DFT results

PBEsol+DMFT at 600 K with a fixed double counting predicts that filled skutterudite KFe<sub>4</sub>Sb<sub>12</sub> (double counting: fixed, kelvin: 600) has a magnetic-ion character at the poorer band edge in DMFT, set to 0 if gapless or if a wide band determines the gap of 0.0 %. PBE gives GdPd<sub>4</sub>Tl<sub>3</sub> [Im-3m, #229] a ρ of 12.26 g cm⁻³, an E<sub>compound</sub> − E<sub>competing</sub> phases of 145 meV per atom, a crystal binding energy relative to isolated atoms of 3.39 eV per atom and an electronic density of states at the Fermi level N(E<sub>F</sub>) of 0.52 per eV per atom.